| Crystal | Space group | Functional | Result |
|---|---|---|---|
| Mg4SnSe2Te3 | R3m | PET-OMAD-S (machine-learned potential) | shear modulus (Hill average) 29.73 GPa; Young's modulus (Hill average) 74.91 GPa; elastic constant C11 87.68 GPa; elastic constant C12 31.27 GPa; elastic constant C13 35.52 GPa; elastic constant C33 88.04 GPa |
| hexagonal HgZnSSe | P6_3mc, no. 186 | GGA-PBEsol | shear modulus (Hill average) 21.17 GPa; Young's modulus (Hill average) 57.04 GPa; elastic constant C11 89.84 GPa; elastic constant C12 50.44 GPa; elastic constant C13 42.80 GPa |